First-principles data

With RPBE, we obtain for H2S on the bare iridium (111) surface (coverage 0.98 per nm², intact) (remark: the same calculation in r2SCAN+rVV10 missed its lab check; at best metastable, as a reacted form is lower in r2SCAN+rVV10) an adsorption energy (negative if bound) of -0.51 eV. With DFT-PBEsol, we obtain for the Si vacancy on Ni/Si-terminated δ-Ni2Si(001) (ideal cut, lowest-energy termination) (remark: not checked against measurements; its lowest form is Si vacancy plus Ni vacancy plus Ni adatom; a lower form of the defect may exist; may not be converged with the cell's size; this ideal face wouldn't be stable in equilibrium) an effective formation energy (against the bulk, stoichiometric crystal at 300 °C) of 0.10 eV. With ωB97M-V/SMD//B3LYP-D4, we obtain for the aqueous cleavage of the Si-O bond of Si(OH)2-O in the ring Si(OH)2O(SiH2O) (a cluster model of strained SiO2) by acid hydrolysis with H3O⁺ (3 further explicit waters, etchant at 1 mol/L, associative path) (remark: this method missed its lab check; probably too high, as the hydronium must stay beside the bond) an electronic energy of the product complex relative to the separated reactants of -126.8 kJ/mol. Calculations on the bond-breaking step that turns adsorbed CHNH2 into adsorbed CNH2 plus hydrogen adatom on Hf/N-terminated HfN(100) with rev-vdW-DF2 (remark: not checked against measurements; the program warned about an electronic state) yield a reaction energy (each species adsorbed separately) of 0.41 eV. Calculations on the reaction OH* + BuSH → SBu* + H2O (BuSH = butanethiol) on amorphous Ta2O5 with 4.7 OH per nm² (1.27 nm² cell, gas at 10 Pa) with transition-state theory on optB88-vdW//r²SCAN+rVV10 (remark: r2SCAN+rVV10 missed its lab check on sticking probabilities; a lower path may exist; one patch of a glass that a learned potential made; the slab has a lower form) yield a Arrhenius activation energy of the reaction from the adsorbed state (250 °C) of 1.10 eV, a log10 of the rate constant of the reaction from the adsorbed state in s⁻¹ (250 °C) of 1.7, a log10 of the reverse rate constant in s⁻¹ (250 °C) of 6.9 and a log10 of the reaction probability per collision (250 °C) of -4.1. With rev-vdW-DF2, we obtain for an adlayer of C2H5 on Ru(10-11) (0.93 nm² cell) a work function (7.6 per nm²) of 3.64 eV, a mean Bader charge per adsorbate (7.6 per nm²) of -0.28 e, a work function (8.6 per nm²) of 3.46 eV, a mean Bader charge per adsorbate (8.6 per nm²) of -0.28 e, a work function (9.7 per nm²) of 3.40 eV and a mean Bader charge per adsorbate (9.7 per nm²) of -0.28 e. With r²SCAN + T-matrix and Boltzmann transport, we obtain for Fe on Zn's site in wurtzite ZnO (P63mc) (charge +1, 5 unpaired electrons, no free-carrier scattering, averaged over directions) (remark: this method missed its lab check on dopants that give free carriers; the defect's scattering is probably a little low; leaves out scattering by the defect's spin or reorientation) a lattice thermal conductivity at 300 K (1e17 defects/cm³) of 48.1 W/(m K), a lattice thermal conductivity at 300 K (1e18 defects/cm³) of 48.1 W/(m K), a lattice thermal conductivity at 300 K (1e19 defects/cm³) of 47.7 W/(m K), a lattice thermal conductivity at 300 K (1e20 defects/cm³) of 44.5 W/(m K) and a lattice thermal conductivity at 300 K (1e21 defects/cm³) of 30.3 W/(m K). With one-shot HSE06 on r²SCAN+rVV10 orbitals and geometries, we obtain for a freestanding (100)-oriented monoclinic Hf0.5Zr0.5O2 (P21/c) thin film with a thickness of 6 cation layers (Hf and Zr in alternate planes, with 1 × (3 O replaced by 2 N) on each face per 27 Å² cell) (remark: this method missed its lab check; the k-mesh can miss a band edge) an ionisation energy (from the bulk band edge, mean of both faces) of 6.68 eV. With HSE06 on r²SCAN geometries, we obtain for an O atom (bonded to 3 In and 1 Zn; 3.47 Å from the defect) at an O vacancy holding two H (charge +2; as one H on metal and a hydroxyl; the missing O was bonded to 3 In and 1 Ga; nearest metals In at 2.2 Å, In at 2.2 Å, In at 2.3 Å, Ga at 2.4 Å and In at 3.1 Å) in amorphous mixed oxide of indium, gallium and zinc in the atomic proportions 4:1:1 (remark: such values missed their lab check; a learned potential made the glass) a quadrupole coupling C_Q of ¹⁷O of 3.02 MHz. With RPBE + dilute-defect thermodynamics with r²SCAN vibrations, we obtain for the Al_i defect in AlRe2 (I4/mmm) (Al-Re dumbbell on Re's site, lowest such form found) (remark: not checked against measurements) a log10 of the equilibrium concentration per lattice site at 400 °C (stoichiometric crystal) of -51.0, a log10 of the equilibrium concentration per lattice site at 400 °C (0.2 at.% excess Al) of -46.5 and a log10 of the equilibrium concentration per lattice site at 400 °C (0.2 at.% excess Re) of -55.6. Calculations on the reaction [C5H7O2]* + Hf(NMe2)4 → NMe2* + [C5H7O2]Hf(NMe2)3* (Hf(NMe2)4 = tetrakis(dimethylamido)hafnium) at a full inhibitor layer of acetylacetone (enol) (bound by Hacac + OH* → C5H7O2* + H2O; 2.0 per nm²), less one molecule per cell, on a-TiO2 slab with 4.1 surface OH per nm² (1.46 nm² cell) with r²SCAN+rVV10 (remark: not checked against measurements; from a constrained structure, not a true saddle; one patch of a glass that a learned potential made) yield a transition-state energy (relative to the separated reactants) of -0.32 eV and an activation barrier (from the adsorbed state) of 1.44 eV. Calculations on a TiCl4/purge/Al(CH3)3/purge thermal ALD cycle for TiAl on γ-TiAl(110) (Al-terminated) (doses: 10 Pa for 2 s then 100 Pa for 10 s, with 5 s purges) with a mean-field microkinetic model on rev-vdW-DF2 (worse than guessing on published processes) (remark: this model missed its lab check; saturation is unsure, as dense layers rebuild the surface; no growth of TiAl, with solid C favoured; that may be false, as this functional puts deposition too far uphill; not yet steady) yield a net Al growth per cycle (400 °C) of 0.060 atoms/nm² and a net Ti growth per cycle (400 °C) of 0.00 atoms/nm². Calculations on the gas-phase dissociative ionization e⁻ + GaMe2(iPr) → GaMe2⁺ + iPr + 2 e⁻ with r²SCAN-D4//ωB97X-D3(BJ) (remark: not checked against measurements) yield a thermochemical threshold energy at 0 K of 8.53 eV. With DFT (LDA), we obtain for Co at the Σ9 (114)[1-10] symmetric tilt boundary in body-centred cubic W (substituting for W, 1.17 solute atoms per nm²) (remark: the functionals differ on the solute's moment) a magnetic moment of the Co solute of 0.00 μB. With DFT (r2SCAN), we obtain for an O atom (bonded to 4 In at 2.12 to 2.56 Å) in amorphous mixed oxide of indium, gallium and zinc in the atomic proportions 10:1:1 (defect-free, quenched sample 3) (remark: such values missed their lab check; a learned potential made the glass; the sign means little, as η is near 1) a quadrupole coupling C_Q of ¹⁷O of -3.47 MHz and a field-gradient asymmetry η of 0.98. Calculations on gaseous FeO2 (name: iron dioxide) with r²SCAN-D4//ωB97X-D3(BJ) (remark: the triplet is spin-contaminated, so the true gap may differ much; a ground state's spin is unsure) yield an electronic energy of the triplet relative to the quintet of 0.12 eV. Calculations on MoO2Cl2 adsorbed on a full inhibitor layer of acetic acid (bound by AcOH + OH* → C2H3O2* + H2O; 4.5 per nm²) on hydroxylated monoclinic ZrO2(-111) with 4.5 bridging OH nm⁻² (1.33 nm² cell, gas at 10 Pa) with transition-state theory on optB88-vdW//r²SCAN+rVV10 (remark: not checked against measurements; with estimated vibrations) yield a log10 of the equilibrium fractional coverage by the intact molecule, ignoring reactions (400 °C) of -2.9. With RPBE//r²SCAN+rVV10, we obtain for the etch step (*N)SiF3 + *Si-F → *N-*Si + SiF4(g), where the two that stay were already bonded before the step (SiF4 leaving, with a neighbour's F; once the site has reacted with 2 HF) on (0001) surface of β-Si3N4 covered with 6.0 F/nm² and 6.0 NH/nm² (1.50 nm² cell) (remark: r2SCAN+rVV10 missed its lab check on barriers; a higher saddle may lie on the way; the saddle covers only part of the step) an activation barrier of 2.15 eV and an overall barrier (largest rise from any state to a later one, desorption included) of 2.15 eV. Calculations on SiI4 adsorbed on CoSi(100) exposing both Co and Si atoms with rev-vdW-DF2 (remark: an adsorbate has partly split) yield a zero-point energy change on adsorption of -0.02 eV, a net Bader charge on the adsorbate of -0.53 e, a work function change on adsorption (one adsorbate per 1.17 nm²) of 0.19 eV and a highest harmonic wavenumber of the adsorbate of 265 cm-1. Calculations on the gas-phase reaction Ti(MeCp)(OtBu)3 → Ti(MeCp)(OtBu)2 + OtBu with ωB97M(2)//PBE0-D3(BJ) (remark: not checked against measurements) yield a bond dissociation enthalpy at 298 K of 372.6 kJ/mol. With LAK on r²SCAN+rVV10 geometries, we obtain for 2H-MoTe2 (P63/mmc) with Nb on 12.5% of the Mo sites (1.6×10²¹ cm⁻³) (bulk layered crystal, periodic array of neutral dopants, at the undoped r2SCAN+rVV10 lattice, no spin-orbit coupling) (remark: not checked against measurements; the sampled k-points may miss some valleys) a Fermi level below the valence band edge (undoped host with as many holes in jellium) of 0.226 eV. Calculations on the Fe_Si defect in sinoite (Si2N2O) (charge -2, spin 2, about C1 symmetry, nucleus: N with 2 Si at 1.64 Å and 1 Fe at 1.98 Å, 1.98 Å from the atom with the most spin, mean of 2 alike) with hybrid DFT (HSE06) yield a net p spin on the atom (in its PAW sphere) of 0.024 electrons. With hybrid DFT (HSE06), we obtain for V_O near the a-Al2O3/a-InGaZnO4 interface (2.0 Å into the amorphous Al2O3 from interface 1, at a site bonded to 2 Al + 1 In) (remark: one site in one model; a metastable level; this method missed its lab check; includes rebonding) a vertical level above valence band of amorphous InGaZnO4 (charge 0 to +1) of 0.56 eV, a relaxation energy after the vertical transition (charge 0 to +1) of 1.80 eV and a mass-weighted displacement ΔQ between the charge states (+1/0) of 15.0 amu^½ Å. Calculations on the reaction C3H9OSi* + H2O → C3H10OSi + OH* at a full inhibitor layer of (dimethylamino)trimethylsilane (bound by SiMe3(NMe2) + H* → SiC3H9* + C2H7N; 2.5 per nm²) on a-HfO2 slab with 6.7 surface OH per nm² (1.19 nm² cell, gas at 10 Pa) with transition-state theory on ωB97M-V//r²SCAN+rVV10 (remark: r2SCAN+rVV10 missed its lab check on layers' densities and losses; one patch of a glass that a learned potential made) yield a log10 of the net rate per site in s⁻¹, ignoring competing reactions (150 °C) of -1.1, a log10 of the net rate per site in s⁻¹, ignoring competing reactions (250 °C) of -0.7, a log10 of the net rate per site in s⁻¹, ignoring competing reactions (350 °C) of -0.5 and a log10 of the net rate per site in s⁻¹, ignoring competing reactions (450 °C) of -0.4.